Crystal & Symmetry & Case & Functional & Result \\
\hline
IrLa$_{6}$P$_{2}$Se$_{3}$ & P$\bar{1}$ & - & DFT (r2SCAN) & unit-cell edge length a 4.266 Å; unit-cell parameter b 8.738 Å; unit-cell parameter c 9.602 Å \\
beta-B$_{2}$Mo & R$\bar{3}$m & Mo-site Pd (PdMo), with 12.5% palladium & DFT (r2SCAN) & unit-cell edge length a 3.014 Å; unit-cell parameter c 21.05 Å; avg. dopant–NN distance (10 neighbors) 2.422 Å; relative change in volume per atom 0.903 % \\
Zr2PdGe2 & C2/m & - & DFT (r2SCAN) & unit-cell edge length a 10.38 Å; unit-cell parameter b 4.030 Å; unit-cell parameter c 9.699 Å \\
Fe5Al8 & I-43m & Hf substituting for Al (12-fold site), 1 in 16 & DFT (r2SCAN) & unit-cell edge length a 8.861 Å; avg. dopant–NN distance (12 neighbors) 2.740 Å; relative change in volume per atom 3.233 % \\
Co & Fm-3m & Rh substituting for Co, 1 in 27 & DFT (PBEsol) & unit-cell edge length a 3.487 Å; avg. dopant–NN distance (12 neighbors) 2.500 Å; relative change in volume per atom 1.471 % \\
anatase (O$_{2}$Ti) & - & Ti-site Pd (PdTi), with 5.56% palladium & hybrid DFT (HSE06) & unit-cell edge length a 3.772 Å; unit-cell parameter c 9.548 Å; avg. dopant–NN distance (6 neighbors) 1.967 Å; relative change in volume per atom 0.202 % \\
Hf$_{6}$NO & P$\bar{3}$1c & N-site P (PN), on 1 of 4 sublattice sites & DFT (r2SCAN) & unit-cell edge length a 5.589 Å; unit-cell parameter c 10.49 Å; avg. dopant–NN distance (6 neighbors) 2.458 Å; relative change in volume per atom 2.926 % \\
BaSiSr & F$\bar{4}$3m & - & DFT (r2SCAN) & unit-cell edge length a 7.839 Å \\